When CrB4 (No. 71) (+1% biaxial strain in the (010) plane) is calculated with PBEsol, the longest distance from B to its first shell of neighbours is 1.845 Å and the strain normal to the (010) plane is -0.311 %. We ran PBE on Al3B4N6P (No. 44) (+1% biaxial strain in the (100) plane) and found that its longest distance from B to its first shell of neighbours is 1.704 Å and its strain normal to the (100) plane is -0.446 %. When AlB3N2As2 (Pmm2) (at 4 GPa) is calculated with rev-vdW-DF2, the longest distance from B to its first shell of neighbours is 1.718 Å and the change in volume is -7.329 %. When AlBN2 (Cm) (at 4 GPa) is calculated with rev-vdW-DF2, the longest distance from B to its first shell of neighbours is 1.529 Å and the change in volume is -4.609 %. We ran PBEsol on FeCo2NiB2 (No. 8) (-1% biaxial strain in the (010) plane) and found that its longest distance from B to its first shell of neighbours is 2.123 Å and its strain normal to the (010) plane is 1.083 %. We ran PBEsol on FeNi3B2 (No. 42) (remark: not the ground state) and found that its longest distance from B to its first shell of neighbours is 2.131 Å. When GaB3N2P2 (Cm) (+2% biaxial strain in the (001) plane) is calculated with PBE+D3(BJ), the longest distance from B to its first shell of neighbours is 1.688 Å and the strain normal to the (001) plane is -1.049 %. When AlB7N8 (Cm) (at 4 GPa) is calculated with r2SCAN+D3(BJ), the longest distance from B to its first shell of neighbours is 1.528 Å and the change in volume is -10.57 %. When Ir2B3 (No. 12) (+0.75% uniaxial strain along [001]) is calculated with r2SCAN, the longest distance from B to its first shell of neighbours is 2.256 Å and the mean transverse strain is -0.278 %. When FeB-type TiB (+1% biaxial strain in the (001) plane) is calculated with LDA, the longest distance from B to its first shell of neighbours is 1.800 Å and the strain normal to the (001) plane is -0.411 %. When Ba3B2N4 (P212121) (+2.4% biaxial strain in the (001) plane) is calculated with PBEsol, the longest distance from B to its first shell of neighbours is 1.357 Å and the strain normal to the (001) plane is -2.337 %. When B4N3As (No. 25) (+1% biaxial strain in the (100) plane) is calculated with PBEsol, the longest distance from B to its first shell of neighbours is 1.697 Å and the strain normal to the (100) plane is -0.681 %.